We ran PBEsol on a Ge dopant on a Ga site (14-fold site) in MnCo₄Ga₃ (R3̄m, #166) (1 in 12) (remark: doubtful: the average over energy may be far from the value at the Fermi level itself, and can even change the other way) and found that its spin polarisation near the Fermi level is 33.30 %.
When the Sr₂CoCuP₂ (112̄0) surface (P6̄m2, #187) (7.8 Å film) is calculated with r2SCAN, the ionization energy is 2.9 eV.